Computed values

formula & space group & case & theory & density of states within about 0.4 eV of the Fermi level [states/eV per atom] \\
\hline
Pd$_{3}$Bi & #51 & Bi-site Mg (site 2 of 2), on 1 of 8 sublattice sites & rMS-RPBEl & 0.546 \\